Task: estimate the HSE06 on r2SCAN geometries result for a Ga atom (bonded to 4 O; 2.35 Å from the defect) at an O vacancy holding two H (charge +2; as one H on metal and a hydroxyl; the missing O was bonded to 3 Ga; nearest metals Ga at 1.6 Å, Ga at 2.1 Å, Ga at 2.7 Å, Ga at 2.9 Å and In at 3.4 Å) in amorphous phase of InGaZnO4 (3 K/ps quench) (remark: such values missed their lab check; a learned potential made the glass; includes a lasting rearrangement of the glass; the sign means little, as η is near 1).
Answer: nuclear quadrupole coupling constant C_Q of ⁷¹Ga -22.0 MHz